DFT results

[PBEsol] dehydrated surface of amorphous SiO2 with strained, exposed silicon sites and free OH groups at 1.4 nm⁻², band of the symmetric Hf-Cl stretch of Cl bonded to Hf (one mode per cell) at the reacting site after the step O-H* + HfCl4 → O-HfCl3* + HCl, in-plane cell area of 1.5 nm² (remark: such values missed their lab check in r2SCAN+rVV10; one small patch, and a learned potential made the glass; the product may have lower forms): harmonic frequency ω = 377 cm-1